Simulation summary

formula & symmetry & system & theory & result \\
\hline
Ta2CoAl3 & R-3m & neutral Ta vacancy, 24-atom cell, from the pure elements & PET-OMat-S (machine-learned potential) & E$_f$ 3.10 eV \\
cubic SnTi$_3$ & Pm$\bar{3}$m, cubic & tin-site lithium, 1-in-8 replacement & HISS & DOS within ~0.4 eV of E$_F$ 0.811 states/eV per atom \\
trigonal Zn$_3$Cu$_2$AuHf$_3$ & P31m, trigonal & neutral hafnium-on-copper antisite defect, 27-atom simulation cell, with respect to the elemental phases & r2SCAN & E$_f$ 2.73 eV \\
orthorhombic Ga$_2$Ta$_4$N & Pbam, orthorhombic & (100) surface plane, slab thickness = 7.2 Å & r²SCAN+SOC & calculated VBM–CBM gap 0.00 eV \\
triclinic PbCuAsO$_4$ & P$\bar{1}$, triclinic & (010) surface plane, slab thickness = 11.4 Å & HLE16 & electron affinity χ 4.19 eV \\
cubic InPtSr & P2$_1$3, cubic & (001) surface plane, slab thickness = 14.0 Å & HISS & E$_{vac}$ − E$_F$ 3.60 eV \\
LiIn2BiSe2 & I-4m2 & - & PBEsol & elastic constant C$_{44}$ 17.63 GPa; Poisson's ratio from the Hill-averaged bulk and shear moduli 0.322; polycrystalline P-wave velocity 2.961 km s⁻¹; transverse acoustic velocity v$_T$ in polycrystalline form 1.519 km s⁻¹; Debye temperature Θ$_D$ from the average sound velocity 164.1 K \\
tetragonal Ba$_4$SbTe$_2$Br & I4/mmm, tetragonal & (100) surface plane, slab thickness = 6.9 Å & HISS & calculated VBM–CBM gap 1.71 eV \\
trigonal In$_3$PSb$_2$ & P$\bar{3}$m1, trigonal & (11$\bar{2}$0) surface plane, slab thickness = 6.0 Å & r2SCAN & DOS within ~0.2 eV of E$_F$ 0.440 states/eV per atom \\
orthorhombic Zn$_2$AlIr$_6$Nb$_3$Ca$_3$ & F222, orthorhombic & - & MACE-MPA-0 (machine-learned potential) & transverse acoustic velocity v$_T$ in polycrystalline form 1.810 km s⁻¹; Debye temperature Θ$_D$ from the average sound velocity 225.7 K \\
Ca2Cu3AlGe4 & P-4m2 & - & optPBE-vdW & DOS within ~0.4 eV of E$_F$ 0.281 states/eV per atom \\
Sc3GeTe2 & Fddd & (010) surface, 8.5 Å film & r²SCAN+SOC & E$_{vac}$ − E$_F$ 3.54 eV \\